Simulation summary

Q: What does r2SCAN give for the Σ21 (4-21)[11-2] symmetric tilt grain boundary in rock-salt TiC?
A: The nearest-neighbour C–C spacing (minimum) is 1.38 Å, the closest C-Ti approach is 1.96 Å and the nearest-neighbour Ti–Ti spacing (minimum) is 2.69 Å.

Task: estimate the r2SCAN result for the (11-23) twin boundary in WC-type WC.
Answer: nearest-neighbour C–C spacing (minimum) 1.57 Å, closest C-W approach 1.99 Å and nearest-neighbour W–W spacing (minimum) 2.65 Å